First-principles data

Within DFT (PBE), trigonal In$_5$Al$_3$N$_8$ (P3m1, #156) (under biaxial strain of -1.6% in the (0001) plane) is found to have a calculated bandgap of 0.26 eV.